Simulation summary

BEEF-vdW on rescaled rev-vdW-DF2 geometries gives Al in place of one Mo atom 2.4 Å below the Si-terminated Mo3Si(110) surface (remark: the same calculation in rev-vdW-DF2 missed its lab check on pure metals) a substitutional formation energy E<sub>form</sub> (Al supplied by solid aluminum, Mo removed to solid molybdenum) of 0.64 eV and an energy of the impurity at this site relative to the same kind of site 4.1 Å deep (negative means more stable here) of -0.07 eV.
ωB97M-V/SMD//B3LYP-D4 with no outer waters gives aqueous [Pb(NH3)2(OH)(H2O)]⁺ (distorted seesaw, singlet) an E(HOMO) of -9.541 eV, an energy of the lowest unoccupied molecular orbital (which may be diffuse) of 0.708 eV, a continuum solvation energy of -313.1 kJ mol⁻¹ and a dipole moment relative to the centre of mass of 5.21 D.
PBE0-D3(BJ)//ωB97X-D3(BJ) gives the gas-phase dissociative electron attachment e⁻ + AsHMe → AsH + CH3⁻ (remark: not checked against measurements) a thermochemical threshold at 0 K of 2.58 eV.
ωB97X-D3(BJ) predicts that the precursor complex of the gas-phase Ru(C<sub>6</sub>H<sub>6</sub>) + C<sub>6</sub>H<sub>5</sub>OH reaction yielding RuH(OC<sub>6</sub>H<sub>5</sub>)(C<sub>6</sub>H<sub>6</sub>) (triplet; second reactant: a molecular model of a phenolic hydroxyl; surface modeled: an oxidised carbon mask, or a resist) has a Ru-C distance (shortest additional bond between the two reactants) of 2.21 Å, a Ru-C Mayer bond order (shortest additional bond between the two reactants) of 0.45, a Ru-C distance (longest additional bond between the two reactants) of 2.73 Å, a Ru-C Mayer bond order (longest additional bond between the two reactants) of 0.14, a sum of Hirshfeld charges on the atoms of the first reactant of 0.08 e and an integrated spin density on the atoms of reactant 1 of 1.51.
HSE06 hybrid DFT predicts that hydrogen at an interstitial site paired with an oxygen vacancy in sinoite (N<sub>2</sub>OSi<sub>2</sub>) (charge -2, spin 1/2, about C1 symmetry, nucleus: O with 2 Si at 1.62 to 1.64 Å, 3.73 Å from the atom with the most spin) has a principal component of A(¹⁷O) with the smallest absolute value of -5.21 MHz, a ¹⁷O HFC principal value A<sub>ii</sub> (second largest in magnitude) of -5.25 MHz, a ¹⁷O principal hyperfine coupling constant (largest in magnitude) of -11.8 MHz and a core-polarisation term of the isotropic ¹⁷O HFCC of 1.56 MHz.
ωB97M-V/C-PCM//B3LYP-D4 predicts that Ge–O bond cleavage in Ge(OH)<sub>2</sub>F-OSiH<sub>3</sub>, a cluster model of oxidized SiGe, via acidic hydrolysis with H<sub>3</sub>O⁺ in aqueous solution (explicit solvation by 3 further H2O, 1 mol dm⁻³ etchant, by an associative mechanism) (remark: this method missed its lab check; probably too high, as the hydronium must stay beside the bond) has a ΔG<sub>PC</sub> relative to isolated reactants (T = 25 °C) of 58.8 kJ mol⁻¹.
DD-PBE0 gives an O vacancy holding one H in amorphous In-Ga oxide (In:Ga = 3:1) (remark: a learned potential made the glass; not checked against measurements; leaves out sites that trap nothing; some of its traps are shallow in r2SCAN, and may ionise in a larger cell) a spread (1σ) of the +1/-1 defect transition level over sites of 0.34 eV and a std. dev. of ε(+1/-1) across sites, each charge state taken after any hop to lower energy of 0.37 eV.
r2SCAN meta-GGA predicts that an In atom (bonded to 5 O; 3.87 Å from the defect) at interstitial H (charge +1; as a hydroxyl; nearest metals Zn at 2.3 Å, In at 2.7 Å, In at 2.7 Å, In at 2.8 Å and Zn at 3.0 Å) in amorphous InGaZnO<sub>4</sub> quenched at 3 K/ps (remark: such values missed their lab check, which had only other elements; a learned potential made the glass) has a ¹¹⁵In C_Q of -321 MHz and a quadrupolar asymmetry parameter η<sub>Q</sub> of 0.27.
r²SCAN+rVV10 gives the band of the scissor of SiH2 bonded to I and O (one mode per cell) at the reacting site before the step O-SiH2I* + H2O → O-SiH2(OH)* + HI (earlier: SiH2I2 binds at O-H and loses I as HI) on α-cristobalite SiO2(101) with 4.9 single silanols per nm² (1.6 nm² cell) (remark: such values missed their lab check in r2SCAN+rVV10) a ν̃_harm of 969 cm-1.
r²SCAN+rVV10 on rescaled r²SCAN geometries predicts that fluorine at an interstitial site in cubic AlNi<sub>3</sub> (space group Pm-3m) (in 1 bar HF + 1 bar H<sub>2</sub>, provided no compound precipitates) (remark: not checked against measurements; run without spin, though r2SCAN would give the crystal moments) has a log10 of the equilibrium concentration of dissolved F in atoms per host atom at 100 °C of -52.0, a log10 of the equilibrium concentration of dissolved F in atoms per host atom at 400 °C of -30.9 and a log10 of the equilibrium concentration of dissolved F in atoms per host atom at 800 °C of -21.0.
ωB97M-V//PBE0-D3(BJ) gives the gas-phase reaction SiH3CH3 → SiH2CH3 + H (remark: not checked against measurements) a reaction enthalpy at 298 K of 390.9 kJ mol⁻¹.
rev-vdW-DF2 on r²SCAN+rVV10 geometries predicts that one Mn atom on suspended single-layer 1H-MoSe<sub>2</sub> with a vacancy cluster of one Mo plus its six nearest-neighbour Se atoms (remark: not checked against measurements; the empty opening is metastable; a trap on the path costs more to leave; leaving the opening costs more) has a penetration barrier through the sheet from the landing site of 0.23 eV.